Simulation summary

Formula & Symmetry & System & Theory & Result \\
\hline
SiGeO$_{4}$ & Cm, no. 8 & - & HSE & mean separation ⟨d⟩ between silicon and its 4 closest neighbors 1.616 Å; mean separation ⟨d⟩ between germanium and its 4 closest neighbors 1.732 Å \\
InGa3N3As & Cm & +2% biaxial strain in the (010) plane & HISS & calculated band-gap energy 0.00 eV \\
In$_{2}$AlGaSe$_{6}$ & P1, no. 1 & P = 4 GPa & r²SCAN & lowest q = 0 optical phonon frequency ν$_{opt}$ (minus sign if imaginary) 47.02 cm^-1; mean electronic dielectric constant ε$_{∞}$ 7.034; mean long-wavelength refractive index 2.652 \\
MnIrCoGe & F-43m & at 9 GPa & SCAN & DOS near E$_{F}$ (about ±0.2 eV) 0.238 states/eV per atom; mean Fermi velocity ⟨v$_{F}$⟩ 6.097 10⁵ m/s; electron spin polarization in an energy window around E$_{F}$ 95.59 %; maximum atom-resolved spin moment 3.430 μB \\
NbAuAl$_{2}$ & P4/mmm, no. 123 & ε$_{biax}$ = +1% in the (100) plane & HSE & lowest q = 0 optical phonon frequency ν$_{opt}$ (minus sign if imaginary) 72.67 cm^-1 \\
Au$_{2}$In$_{2}$SeS$_{3}$ & Cm, no. 8 & - & HSE & calculated band-gap energy 2.85 eV \\
CoC$_{2}$N$_{2}$SeS & Cm, no. 8 & - & r2SCAN+rVV10 & mass per unit volume 3.111 g/cm³; mean NN distance 1.437 Å; length of lattice vector a 10.65 Å; length of lattice vector b 3.753 Å; lattice parameter c 6.066 Å; conventional unit-cell parameter β 102.1 ° \\
CsKH$_{2}$I$_{4}$ & I422, no. 97 & - & GGA-PBEsol & lowest q = 0 optical phonon frequency ν$_{opt}$ (minus sign if imaginary) 19.74 cm^-1 \\